Simulation summary

YBiSc2(BO3)4 (R-3) was studied in derived from HSE06, and from the study of self-trapping (r²SCAN, with the carrier's self-interaction removed), with any spin-orbit correction, where its calculated band gap, with any spin-orbit shift, less the depth of the self-trapped electron's level equals 2.12 eV.